DFT results

CdZnSe2 (Cm), (010) surface, 8.3 Å film
functional: GGA-PBEsol
mean NN distance: 2.449 angstrom
slab thickness between the outermost nuclei: 6.905 angstrom
minimum interatomic distance: 2.371 angstrom

SrTiO3 (P4/mmm), V substituting for Ti, under +1.5% of biaxial strain in the (001) plane, 25% V
functional: r²SCAN
total spin moment m_s of the cell: 1 μ_B
maximum site-projected spin moment: 0.715 μ_B

Si4GeC3 (P-43m), Al incorporated on the Si sublattice (Al_Si), 1-in-16 replacement
functional: GGA-PBE
substitution energy: 0.30 eV

Mg4CdSe5 (Cm)
functional: r²SCAN
unit cell dimension a: 7.325 angstrom
lattice parameter b: 4.229 angstrom
c-axis length: 17.43 angstrom

Mg3CdSSeTe2 (Pmm2)
functional: LAK
remark: doubtful: it includes the strain energy of another functional's geometry
enthalpy of formation: -1.08 eV atom⁻¹

CuMnSb (I-4m2), neutral Cu-on-Sb antisite, 24-atom cell, from the pure elements
functional: GGA-PBEsol
energy of formation: 1.44 eV

TiSi, (100)-oriented film, about 7 Å thick, with hafnium in place of the outermost titanium
functional: WC
computed band gap: 0.00 eV

15R-SiC, N incorporated on the C sublattice (N_C) (site 1 of 5), 1-in-20 replacement
functional: GGA-PBE
unit cell dimension a: 3.091 angstrom
c-axis length: 37.87 angstrom
average distance from the dopant site to its 4 nearest neighbors: 1.928 angstrom
lattice volume change on a per-atom basis: -0.517 %

NaBiSSe (R3m), (11-20) surface, 4.1-Å-thick slab
functional: GGA-PBEsol
ionisation energy: 4.84 eV

ZnAl2O4 spinel (Fd-3m), Sn substituting for Al, 1 in 8
functional: PET-MAD-S 1.6 (machine-learned potential)
substitution energy: 6.09 eV

MoSiC2 (R3m), (11-20) surface, 7.8 Å film
functional: PET-OMAD-S (machine-learned potential)
surface energy γ: 2.15 J/m²

NbWMoSi6 (Fmm2)
functional: PET-OMAD-S (machine-learned potential)
atomic volume: 13.7 Å^3/atom

PdSeS (P21/c), neutral Pd vacancy (site 1 of 2), 24-atom cell, from the pure elements
functional: GGA-PBE
remark: doubtful: it includes the strain energy of another functional's geometry
energy of formation: 1.28 eV

ordered Si0.5Sn0.5 (Imm2), (010) surface, 6.3 Å film with H-terminated surfaces
functional: LDA
computed band gap: 0.31 eV

wurtzite AlAs (P63mc)
functional: HSE06@PBE
computed band gap: 2.40 eV
experimental value: AlAs (F-43m): band gap = 2.16 eV (approximate)

ordered AlP0.5Sb0.5 (R3m), (11-20) surface, 6.2-Å-thick slab
functional: GGA-PBE
remark: doubtful: it includes the strain energy of another functional's geometry
surface energy γ: 0.66 J/m²

MgSiO3 (C2/m), (100) surface, 12.6 Å film
functional: GGA-PBEsol
CBM depth below vacuum: 3.39 eV

karrooite (MgTi2O5) (Cmcm), (001) surface, 10.0 Å film
functional: GGA-PBEsol
surface energy γ: 1.28 J/m²

In2SbBi (P21/m), (010) surface, 4.8-Å-thick slab
functional: GGA-PBEsol
computed band gap: 0.00 eV

CoAl (R-3m), (10-10) surface, 6.2-Å-thick slab
functional: rev-vdW-DF2
magnetic moment: 0.28 μ_B/atom

MgZnSnGeO6 (R3)
functional: GGA-PBEsol
atomic volume: 10.7 Å^3/atom

ZrCrCN (P3m1), (11-20) surface, 9.1-Å-thick slab
functional: GGA-PBEsol
N(E) within ~0.2 eV of E_F: 0.586 states/eV per atom
spin polarization near the Fermi level: 9.85 %
maximum site-projected spin moment: 1.216 μ_B

AgSn2 (Fm-3m)
functional: r2SCAN+D3(BJ)+SOC
N(E) within ~0.4 eV of E_F: 0.470 states/eV per atom

Cu2InGaO4 (P-3m1), Pt incorporated on the Cu sublattice (Pt_Cu), 1-in-8 replacement
functional: r²SCAN
total spin moment m_s of the cell: 1 μ_B
maximum site-projected spin moment: 0.202 μ_B